Si(100)-(2×1), with one H on each dimer atom, band of the bend of CH bonded to two C and Hf (the 6th highest in wavenumber of 6 such; 2 modes per cell) at the reacting site after the step Si-H* + Hf(MeCp)2Me(OMe) → Si-Hf(MeCp)2(OMe)* + CH4, 1.2 nm² cell
functional: GGA-PBEsol
remark: the product may have lower forms
intensity-weighted centroid of the harmonic frequencies: 773 cm-1

otherwise H-covered Ge(110), reaction SiCl3* + H* → SiCl2* + HCl(g) (elimination from an adsorbed fragment; the group's Cl leaves with the other site's H) at two bonded surface atoms (Ge-SiCl3 and Ge-H), 1.36 nm² cell
functional: transition-state theory on RPBE//r²SCAN+rVV10
remark: not checked against measurements; a state with two lone dangling bonds may have a lower, spin-polarized form
log k (base 10, s⁻¹), 300 °C: -5.5
log k (base 10, s⁻¹), 400 °C: -2.7
log k (base 10, s⁻¹), 500 °C: -0.6

amorphous SiO2 terminated with 2.1 OSiMe3 and 2.1 OH per nm², Hf atom (bonded to 4 Cl, and to 2 O of the surface) of intact adsorbed HfCl4, adsorption density 0.69 nm⁻²
functional: r²SCAN ΔSCF on r²SCAN+rVV10 geometries
remark: not checked against measurements; one small patch, and a learned potential made the glass; the surface is metastable, as it has a lower form; less sure for a transition metal in a compound
ΔBE(Hf 4f7/2) vs. gas-phase HfCl4 (reference Hf bonded to 4 Cl): -2.10 eV
Hf 4f7/2 BE shift, initial-state part (reference: Hf bonded to 4 Cl in gas-phase HfCl4): -1.24 eV
screening term in ΔE_B(Hf 4f7/2) relative to Hf bound to 4 Cl in HfCl4(g): -0.86 eV

β-Ga2O3(100) slab in vacuum (6 cation layers, bulk space group C2/m), indexed on a 12.2 × 3.0 × 5.8 Å cell, 2×1 cell, bare, doped with 1 Si for Ga and 1 N for O per 35 Å² cell, dopants in the second cation layer
functional: PBEsol on r²SCAN+rVV10 geometries
remark: not checked against measurements
solution energy (taking up α-cristobalite and NH3 and giving off β-Ga2O3 and H2O): 1.772 eV per Si
doping-induced change in the vacuum level difference (dopant-side surface minus opposite surface): -0.63 eV

amorphous In-Ga oxide (In:Ga = 2:1), In atom (with a share of the trapped electrons; neighbours O at 2.21, 2.25, 2.31, 2.35 and 2.40 Å; nearest metal In at 2.84 Å; 5.91 Å from the defect) at interstitial H (charge -1; as a hydroxyl; nearest metals In at 2.5 Å, In at 2.6 Å, In at 2.7 Å, Ga at 2.8 Å and Ga at 3.1 Å)
functional: LAK on r²SCAN geometries
remark: such values missed their lab check, which had only other elements; a learned potential made the glass; metals trap two of the electrons, and in HSE06 such forms are almost never as stable as charge +1; includes a lasting rearrangement of the glass
¹¹⁵In C_Q: -246 MHz
asymmetry parameter of the nuclear quadrupole interaction: 0.18

amorphous Si2N2O with 1.7 NH2, 3.4 OH and 3.4 NH per nm², after adsorbing 5.1 HF per nm², removal of one surface atom as H2O(g), 1.18 nm² surface cell
functional: r²SCAN+rVV10
remark: not checked against measurements; a rebuilt layer, which a real surface needn't reach; an upper bound; one patch of a glass that a learned potential made; the starting surface has a lower form
ΔE_rem (minimum over sites found, any ligands supplied by the surface): 1.19 eV

monoclinic ZrO2 (P21/c), Ag on Zr's site, net spin 1 μB at charge -2 and 0 μB at charge -3
functional: r²SCAN
remark: such barriers missed their lab check, and real ones can be far lower
classical electron capture barrier at charge -2 from the configuration coordinate diagram: 0.21 eV
Marcus barrier for conduction-band electron capture by the -2 charge state: 0.21 eV

bilayer of GaSe-type GaInS2 (S-In-Ga-S from the bottom) on SnS2 in AbC BccB stacking, sites labeled bottom to top, uppercase for anions and lowercase for cations, strained to the same lattice parameter
functional: rev-vdW-DF2
remark: not checked against measurements
theoretical band-gap energy: 1.13 eV

V2N (divanadium nitride) (P-31m), gold-for-vanadium substitution (Au_V), Δμ_i ≤ 0 and vacancy E_f ≥ 0 as the only bounds on the rich limits, no limits from other compounds
functional: PBEsol on r²SCAN geometries
remark: not checked against measurements
dissolution energy of Au from bulk Au (V-rich): 4.43 eV
dissolution energy of Au from bulk Au (N-rich): 2.75 eV

GaN (P63mc) with Cl on 2.78% of the N sites (1.2×10²¹ cm⁻³), periodic array of neutral dopants, at the undoped r2SCAN lattice, site symmetry 3m
functional: r²SCAN
remark: not checked against measurements
average first-shell distance around chlorine: 2.377 Å
shortest Cl nearest-neighbor distance: 2.368 Å
max. Cl NN distance: 2.406 Å
distance of Cl from the ideal lattice position: 0.03 Å
average nearest-neighbor distance of the replaced atom in the undoped crystal: 1.948 Å

gaseous Zr(GeH3)Cl3⁺, doublet, rearranged, cation of: trichloro(germyl)zirconium
functional: ωB97X-D3(BJ)
zero-point energy: 0.719 eV
min. harmonic vib. freq.: 39 cm-1
highest vibrational frequency in the harmonic approximation: 2291 cm-1

β-Si3N4(0001) with 6.0 NH2 and 6.0 NH per nm², reaction N-H* + BMe3 → N-BMe2* + CH4 (first ligand exchange), 1.50 nm² cell
functional: transition-state theory on r²SCAN+rVV10
remark: this method missed its lab check on barriers
log10(r/s⁻¹) per free site from the gas at 1 Torr and 100 °C: -9.6
log10(r/s⁻¹) per free site from the gas at 1 Torr and 200 °C: -7.7
log10(r/s⁻¹) per free site from the gas at 1 Torr and 300 °C: -6.5
log10(r/s⁻¹) per free site from the gas at 1 Torr and 400 °C: -5.6
log10 surface reaction rate constant (s⁻¹, from the adsorbed state, 100 °C): -5.8
log10 surface reaction rate constant (s⁻¹, from the adsorbed state, 200 °C): -1.7

GaN (F-43m), (110) surface, 19.1 Å slab, relaxed in the 1×1 cell, cut between atomic planes 1.59 Å apart, with Ga and N outermost on both sides
functional: r²SCAN
remark: on a k-mesh that may miss the band edges
theoretical slab band gap including surface states: 1.93 eV

MgO (Fm-3m), Ag on Mg's site, net spin 1 μB at charge 0 and 0 μB at charge -1
functional: HISS
remark: this method missed its lab check
(0/−) defect level above the top of the valence band: 3.19 eV
(0/−) defect level below the bottom of the conduction band: 4.62 eV

polar orthorhombic (Pca21) Hf0.75Zr0.25O2 with Ti on 6.25% of the cation sites, stress-free, one quasi-random Hf23Zr7Ti2O64 cell, uniform polarization reversal with the polar and spacer layers swapping roles
functional: HSE06 on r²SCAN+rVV10 geometries
remark: another path to the same state is lower
theoretical band-gap energy (at the transition state): 5.14 eV

GaAs (gallium arsenide), vacancy-silicon pair (v_As–Si_Ga), charge +1, spin 1/2, about Cs symmetry, nucleus: As with 1 Si at 2.39 Å and 3 Ga at 2.49 Å, 2.39 Å from the atom with the most spin
functional: PBEsol on HSE06 geometries
remark: this charge is never the stable one
⁷⁵As nuclear quadrupole coupling constant: 49.8 MHz
N↑ − N↓ in the atom's Voronoi cell: 0.044 electrons

adsorbed NH2NH on the rhodium (211) surface already bearing 1.7 methylcyclopentadienyl groups per square nanometer, surface cell area 1.78 nm²
functional: optB88-vdW//rev-vdW-DF2
remark: the same calculation in rev-vdW-DF2 missed its lab check on clean surfaces; the layer has a lower arrangement that the search missed; the clean surface was searched harder than the layer; the clean surface's cell may differ in width
change in adsorption energy relative to the clean surface (positive = weaker binding): 0.19 eV

HfSiO4 (hafnium silicate) (I41/amd), yttrium-phosphorus pair (Y_Hf–P_Si), charge -1, spin 1/2, about C1 symmetry, nucleus: Y with 8 O at 2.22 to 2.41 Å, part of the defect, 3.79 Å from the atom with the most spin
functional: PBEsol on HSE06 geometries
remark: this charge is never the stable one
N↑ − N↓ in the atom's Voronoi cell: 0.002 electrons

F at the Σ3 [1-10] symmetric tilt grain boundary with (111) boundary plane in bcc W, solute in interstitial positions, 2.87 per nm² of boundary area
functional: PBEsol + SOC + Landauer transport
remark: the same calculation in r2SCAN missed its lab check on pure metals' clean boundaries; the solute changed the boundary's structure; the functionals differ widely on the added resistance; may not be converged
ΔRA relative to the clean boundary: 0.030 fΩ m²
specific resistance: 1.48 fΩ m²
mean electron reflection probability: 53.9 %
specific Landauer conductance (per unit area): 0.3651 ×10¹⁵ S/m²

amorphous HfO2 surface at a coverage of 6.7 F atoms per nm², surface Hf atom (bonded to 5 F and O, and to O of the adsorbate; 1.8 Å below the adsorbate-free surface's top heavy atom) beside intact adsorbed H2O2, adsorption density 0.84 nm⁻²
functional: PBEsol ΔSCF on r²SCAN+rVV10 geometries
remark: its lab check passed, but had no case like this; one small patch, and a learned potential made the glass; the surface is metastable, as it has a lower form; a bond of the surface opens; less sure for a transition metal in a compound
XPS chemical shift of Hf 4f7/2 from the substrate component: 1.34 eV

CH3 adsorbed on a (211) iridium surface already carrying 1.6 acetylacetonate groups per square nanometer, 1.82 nm² cell, acac: acetylacetonate
functional: rev-vdW-DF2
remark: this method missed its lab check on clean surfaces; the layer has a lower arrangement that the search missed; the search may have missed a lower arrangement of the layer; the clean surface's cell may differ in width
change in adsorption energy relative to the clean surface (positive = weaker binding): 0.14 eV

TiSi2 (titanium disilicide) (Cmcm), iridium-for-silicon substitution (Ir_Si), most favorable crystallographically distinct site
functional: optB86b-vdW on r²SCAN geometries
remark: not checked against measurements
defect formation energy of dissolved Ir, chemical potentials fixed by bulk Ir and bulk Si: -0.44 eV

YAG (Y3Al5O12) (Ia-3d), interstitial Pd
functional: r²SCAN with HSE06 band edges
remark: a lower state may be missing; less sure for a partly filled d or f shell; an unsure finite-size correction; the carriers may be the host's own; a charge may not be stable; the host's gap may be too narrow
(4+/3+) defect level above the top of the valence band: 0.74 eV
(4+/3+) defect level below the bottom of the conduction band: 5.51 eV

AlN (aluminum nitride), hydrogen-titanium pair (H_i–Ti_Al), overall spin moment 0 μB when the defect charge is 0, 1 μB when it is -1
functional: HISS
remark: from an extrapolated curve; such barriers missed their lab check, and real ones can be far lower
classical electron capture barrier at charge 0 from the configuration coordinate diagram: 0.66 eV